DFT results

Calculations on the reaction Zr(CH3O)(MeCp)2(CH3)(g) + 2 SiH2Cl2(g) → ZrSi2(s) + MeCpH(g) + cyclo[C(CH2)CHCHCHCH](g) + 1/2 C2H4(g) + HCHO(g) + H2(g) + 4 HCl(g) (MeCpH: 1-methylcyclopentadiene) with r2SCAN+rVV10//rev-vdW-DF2 (remark: this method missed its lab check, putting depositions too far uphill) yield a ΔEel for the reaction of 8.28 eV, a Gibbs free energy change at 200 °C for gaseous reactants and products each at 1 bar of 4.27 eV, a Gibbs free energy change at 300 °C for gaseous reactants and products each at 1 bar of 3.54 eV and a Gibbs free energy change at 400 °C for gaseous reactants and products each at 1 bar of 2.81 eV.